DFT results

Q: What does LAK ΔSCF on r2SCAN geometries give for an O atom (neighbours Zn at 1.99 Å (which has 3 O), Ga at 1.99 Å (5 O), Ga at 2.05 Å (5 O), In at 2.20 Å (6 O); 2.74 Å from the defect) at an O vacancy (charge 0; the missing O was bonded to 1 Ga and 2 Zn; nearest metals Ga at 1.5 Å, Zn at 1.7 Å, Zn at 1.9 Å, Ga at 2.7 Å and Ga at 2.7 Å) in InGaZnO4 quenched into the amorphous state at 270 K ps⁻¹ (remark: not checked against measurements; a learned potential made the glass; includes a lasting rearrangement of the glass)?
A: The oxygen 1s core-level binding energy minus its mean value in the film without defects is 0.46 eV.